DFT results

Compound  Case  Theory  Remark  Result
HfO2/SiO2 gate stack on Si0.75Ge0.25(001) biaxially strained to Si  Si vacancy with added 4 H (charge 0; 3.0 Å into the Si0.75Ge0.25 from the Si0.75Ge0.25/SiO2 interface at the channel's upper face; nearest its centre are H at 1.1 Å, H at 1.1 Å and H at 1.2 Å) in a stack  PBEsol on HSE06 geometries  atoms' shifts narrowly missed their lab check; one small model of the interface; the alloy is an ordered stand-in  initial-state Si 2p binding-energy shift caused by the defect (mean over 2 atoms 2.6 Å from the defect's centre, the lower in value of 2 sorts there) -0.33 eV; initial-state Si 2p binding-energy shift caused by the defect (one atom 2.6 Å from the defect's centre, the higher in value of 2 sorts there) -0.26 eV; initial-state Si 2p binding-energy shift caused by the defect (one atom 2.7 Å from the defect's centre) -0.37 eV; initial-state Ge 2p binding-energy shift caused by the defect (one atom 3.7 Å from the defect's centre) 0.02 eV; initial-state Si 2p binding-energy shift caused by the defect (one atom 3.8 Å from the defect's centre) -0.03 eV; initial-state Ge 2p binding-energy shift caused by the defect (one atom 3.9 Å from the defect's centre) -0.01 eV
SiO2 on Si(001)  regular Si-Si bond with added H (charge +1; 0.1 Å into the Si from the interface; nearest its centre are Si at 1.7 Å, Si at 2.0 Å and O at 2.1 Å) in a stack  PBEsol on HSE06 geometries  atoms' shifts narrowly missed their lab check; one small model of the interface; the passivant doesn't stay bonded at the defect; the named bond stays whole, and another breaks  initial-state Si 2p binding-energy shift caused by the defect (one atom 1.7 Å from the defect's centre) 0.36 eV; initial-state Si 2p binding-energy shift caused by the defect (one atom 2.0 Å from the defect's centre) 0.40 eV; initial-state O 1s binding-energy shift caused by the defect (one atom 2.1 Å from the defect's centre) 0.35 eV; initial-state O 1s binding-energy shift caused by the defect (one atom 2.2 Å from the defect's centre) 0.38 eV; initial-state Si 2p binding-energy shift caused by the defect (one atom 2.2 Å from the defect's centre) 0.53 eV; initial-state Si 2p binding-energy shift caused by the defect (one atom 2.7 Å from the defect's centre) 1.00 eV
SiO2-covered Si3N4  interstitial Si (charge -2; 5.8 Å into the amorphous Si3N4 from the interface; nearest its centre are Si at 0.0 Å, H at 1.4 Å and N at 1.7 Å) in a stack  PBEsol on HSE06 geometries  atoms' shifts narrowly missed their lab check; one small model of the interface; includes a wider rearrangement of the stack; a bond of the stack has broken  initial-state Si 2p binding-energy shift caused by the defect (one atom 3.1 Å from the defect's centre) -0.98 eV; initial-state N 1s binding-energy shift caused by the defect (one atom 3.2 Å from the defect's centre, the lower in value of 2 sorts there) -1.13 eV; initial-state N 1s binding-energy shift caused by the defect (one atom 3.2 Å from the defect's centre, the higher in value of 2 sorts there) -0.93 eV; initial-state N 1s binding-energy shift caused by the defect (one atom 3.3 Å from the defect's centre, the lower in value of 2 sorts there) -2.57 eV; initial-state N 1s binding-energy shift caused by the defect (one atom 3.3 Å from the defect's centre, the higher in value of 2 sorts there) -0.96 eV; initial-state N 1s binding-energy shift caused by the defect (one atom 3.4 Å from the defect's centre) -0.47 eV
orthorhombic Hf0.5Zr0.5O2(100) on amorphous SiO2  O vacancy with 2 La in place of Zr and Hf beside it (charge 0; 0.8 Å into the orthorhombic Hf0.5Zr0.5O2 from the interface; nearest its centre are La at 1.6 Å, O at 1.7 Å and La at 1.9 Å) in a stack  PBEsol on HSE06 geometries  atoms' shifts narrowly missed their lab check; one small model of the interface; the alloy is an ordered stand-in  initial-state Si 2p binding-energy shift caused by the defect (one atom 4.7 Å from the defect's centre) 0.04 eV
SiO2 on Si0.5Ge0.5(001) pseudomorphic to Si  interstitial H (charge +1; 1.8 Å into the Si0.5Ge0.5 from the interface; nearest its centre are H at 0.0 Å, Si at 1.7 Å and Si at 1.7 Å) in a stack  PBEsol on HSE06 geometries  atoms' shifts narrowly missed their lab check; one small model of the interface; the alloy is an ordered stand-in; includes a wider rearrangement of the stack  initial-state Si 2p binding-energy shift caused by the defect (one atom 3.8 Å from the defect's centre, the lower in value of 2 sorts there) 0.39 eV; initial-state Si 2p binding-energy shift caused by the defect (one atom 3.8 Å from the defect's centre, the higher in value of 2 sorts there) 0.52 eV; initial-state Ge 2p binding-energy shift caused by the defect (one atom 3.8 Å from the defect's centre) 0.33 eV; initial-state Si 2p binding-energy shift caused by the defect (one atom 3.9 Å from the defect's centre) 0.44 eV
Si(001)–Si4O5N2 interface  regular Si-Si bond with added F (charge +1; 0.9 Å into the Si from the interface; nearest its centre are F at 0.4 Å, Si at 1.8 Å and Si at 2.0 Å) in a stack  PBEsol on HSE06 geometries  atoms' shifts narrowly missed their lab check; one small model of the interface  initial-state Si 2p binding-energy shift caused by the defect (one atom 3.1 Å from the defect's centre, the higher in value of 2 sorts there) 0.45 eV; initial-state O 1s binding-energy shift caused by the defect (one atom 3.2 Å from the defect's centre) 0.24 eV; initial-state Si 2p binding-energy shift caused by the defect (mean over 2 atoms 3.4 Å from the defect's centre) 0.45 eV; initial-state O 1s binding-energy shift caused by the defect (one atom 3.9 Å from the defect's centre) 0.42 eV; initial-state Si 2p binding-energy shift caused by the defect (mean over 2 atoms 3.9 Å from the defect's centre) 0.38 eV; initial-state Si 2p binding-energy shift caused by the defect (one atom 4.0 Å from the defect's centre) 0.37 eV
4H-SiC with SiO2 films on its polar faces  Si dangling bond (backed by three O) with Sb in place of the Si (charge 0; 4.8 Å into the amorphous SiO2 from the interface at the Si face (0001) of 4H-SiC; nearest its centre are Sb at 0.0 Å, O at 1.9 Å and O at 1.9 Å) in a stack  PBEsol on HSE06 geometries  atoms' shifts narrowly missed their lab check; one small model of the interface  initial-state Si 2p binding-energy shift caused by the defect (one atom 3.1 Å from the defect's centre) -0.23 eV; initial-state Si 2p binding-energy shift caused by the defect (one atom 3.3 Å from the defect's centre) -0.23 eV; initial-state O 1s binding-energy shift caused by the defect (one atom 3.4 Å from the defect's centre) 0.15 eV; initial-state O 1s binding-energy shift caused by the defect (one atom 3.5 Å from the defect's centre) 0.10 eV; initial-state O 1s binding-energy shift caused by the defect (one atom 3.6 Å from the defect's centre, the lower in value of 2 sorts there) -0.17 eV; initial-state O 1s binding-energy shift caused by the defect (one atom 3.6 Å from the defect's centre, the higher in value of 2 sorts there) -0.10 eV
Hf0.5Zr0.5O2/SiO2 on Si(001)  Si dangling bond (backed by two Si and one O) (charge 0; spin moment 1 μB; 0.5 Å into the Si from the Si/SiO2 interface at the channel's lower face; nearest its centre are Si at 0.0 Å, O at 1.6 Å and Si at 2.3 Å) in a stack  PBEsol on HSE06 geometries  atoms' shifts narrowly missed their lab check; one small model of the interface  initial-state Si 2p binding-energy shift caused by the defect (one atom 0.0 Å from the defect's centre) 0.11 eV; initial-state O 1s binding-energy shift caused by the defect (one atom 1.6 Å from the defect's centre) 0.09 eV; initial-state Si 2p binding-energy shift caused by the defect (mean over 2 atoms 2.3 Å from the defect's centre) 0.06 eV; initial-state Si 2p binding-energy shift caused by the defect (one atom 3.2 Å from the defect's centre) 0.03 eV; initial-state Si 2p binding-energy shift caused by the defect (one atom 3.6 Å from the defect's centre) 0.02 eV; initial-state Si 2p binding-energy shift caused by the defect (one atom 3.7 Å from the defect's centre) 0.00 eV
Si(001)–Si3N4 interface  Si vacancy (charge 0; 9.3 Å into the Si from the interface; nearest its centre are Si at 2.0 Å, Si at 2.1 Å and Si at 2.1 Å) in a stack  PBEsol on HSE06 geometries  atoms' shifts narrowly missed their lab check; one small model of the interface  initial-state Si 2p binding-energy shift caused by the defect (one atom 2.0 Å from the defect's centre) 0.54 eV; initial-state Si 2p binding-energy shift caused by the defect (mean over 3 atoms 2.1 Å from the defect's centre) 0.39 eV; initial-state Si 2p binding-energy shift caused by the defect (one atom 3.5 Å from the defect's centre) 0.24 eV; initial-state Si 2p binding-energy shift caused by the defect (mean over 3 atoms 3.6 Å from the defect's centre) 0.22 eV; initial-state Si 2p binding-energy shift caused by the defect (mean over 4 atoms 3.8 Å from the defect's centre) -0.07 eV; initial-state Si 2p binding-energy shift caused by the defect (mean over 4 atoms 3.9 Å from the defect's centre) -0.10 eV